First-principles data

HISS gives nitrogen substituting for oxygen in amorphous indium gallium zinc oxide (In:Ga:Zn = 3:2:1) (at an O site originally bonded to Ga at 1.86 Å, Ga at 1.95 Å, In at 2.15 Å) (remark: a learned potential made the glass; not checked against measurements, and a related check on crystals missed; one site in one model) a reaction energy of filling the O vacancy (negative if favourable) (from ½N2, charge 0 when empty and -1 when filled, Fermi level at the conduction band minimum) of -0.84 eV and a reaction energy of filling the O vacancy (negative if favourable) (from ½N2, charge +2 when empty and -1 when filled, Fermi level at the conduction band minimum) of -0.57 eV.
r2SCAN+rVV10//rev-vdW-DF2 predicts that RhCl(PF₃)₂* + Al* → Rh(PF₃)₂* + AlCl* on Rh(111) (remark: the same calculation in rev-vdW-DF2 missed its lab check; the slab's lower magnetic state isn't used) has an activation barrier from the separately adsorbed reactants of 0.27 eV.
DD-r2SCAN predicts that a selenium atom occupying an oxygen lattice site in m-hafnium oxide (on the O site with 3 Hf neighbours at a mean 2.08 Å, net spin 1 μB at charge +1 and 0 μB at charge 0) (remark: it has rearranged away from the named sites; one charge is never the lowest (negative U); the host also self-traps holes; from an extrapolated curve; such barriers missed their lab check, and real ones can be far lower) has a classical capture barrier from the configuration-coordinate curves (hole capture at charge 0) of 0.70 eV.
a mean-field microkinetic model on rev-vdW-DF2 (worse than guessing on published processes) gives TiSi₂ growth on the Si-terminated (111) surface of C54-phase TiSi₂ by thermal ALD (Ti(C₆H₆)₂ first, SiH₂I₂ second) (doses: 10 Pa for 2 s then 100 Pa for 10 s, with 5 s purges) (remark: this model missed its lab check; the model has no sink for the precursor's carbon, so any that stays limits growth; saturation is unsure, as dense layers rebuild the surface; no growth of TiSi2, with solid C favoured; that may be false, as this functional puts deposition too far uphill) a net Si growth per cycle (400 °C) of 0.00 atoms/nm² and a net Ti growth per cycle (400 °C) of 0.00 atoms/nm².